Simulation summary

TiAl2 (space group #141), Al-site Mn (next to 8 Al and 4 Ti), 1 out of 16 by PBEsol → substitution energy 0.70 eV
PtNi3(10-10) slab (space group #166), 6.8 Å thick by PBEsol → density of states within about 0.2 eV of the Fermi level 1.718 states/eV per atom, spin polarisation near the Fermi level -71.27 %, largest spin moment on one atom 0.832 μB